DFT results

Task: estimate the LDA result for AlGaSc₂O₆ in P-6m2.
Answer: computed min. direct gap 3.317 eV

Q: What does PBE0@PBE give for HfSiO4 in I-4m2?
A: The computed min. direct gap is 6.604 eV.

Task: estimate the PBE result for yttrium phosphate (YPO₄) in I4₁/amd (at the lattice parameters of YAsO₄).
Answer: frequency of the lowest Γ-point optical mode (negative values denote imaginary frequencies) 129.2 cm^-1, orientationally averaged electronic relative permittivity εr,∞ 3.288, directionally averaged long-wavelength refractive index 1.813 and birefringence (ne − no) 0.136
Experimentally, unstrained YPO4 (I41/amd) has a refractive index of 1.72. Experimentally, unstrained YPO4 (xenotime, I41/amd) has a size of the birefringence of 0.095 (at 589 nm).

Task: estimate the PBE result for Ti2TaHfSi4 in Pmmm (+1% biaxial strain in the (001) plane).
Answer: density of states within about 0.2 eV of the Fermi energy 0.583 states/eV per atom, total energy per atom referenced to zero strain 1.323 meV atom⁻¹ and average in-plane stress (tensile positive) 1.450 GPa

Task: estimate the GLLB-SC result for Li2CuTeS3I in Cm (-1% biaxial strain in the (010) plane).
Answer: computed bandgap 2.1 eV

Task: estimate the r2SCAN result for ordered Ba₀.₅Ca₀.₅F₂ in P4/mmm (remark: doubtful).
Answer: directional harmonic mean hole mass ⟨1/mh*⟩⁻¹ 2.456 m₀

Q: What does PBEsol give for ordered Ge₂.₅Si₀.₅N₄ in I-4 ((001)-plane biaxial strain: +0.5%)?
A: The lattice parameter a is 6.833 Å, the cell length c is 6.701 Å, the theoretical density is 5.342 g cm⁻³, the ⟨dNN⟩ is 1.816 Å, the min. Si–1NN distance is 1.763 Å and the distance from Si to its farthest first-shell neighbor is 1.763 Å.

Task: estimate the rSCAN result for CuAu-ordered Ga2SbAs in P-4m2 (at 4 GPa).
Answer: cell volume per atom 24 A^3/atom

Task: estimate the PBE result for Ti₅HfN₆ in P-6m2.
Answer: density of states within about 0.4 eV of the Fermi energy 0.374 states/eV per atom

Q: What does PBEsol give for BiNbLi₂O₆ in R3?
A: The conduction-band effective mass is 0.62 m₀.

Task: estimate the PBE result for ordered Ga₀.₅Al₀.₅Sb in Pmc2₁ (+1.8% shear deformation between [100] and [010]).
Answer: frequency of the lowest Γ-point optical mode (negative values denote imaginary frequencies) 41.85 cm^-1

Task: estimate the PBE result for CdZn2Se3 in Cm (Cm order).
Answer: cell volume per atom 26 A^3/atom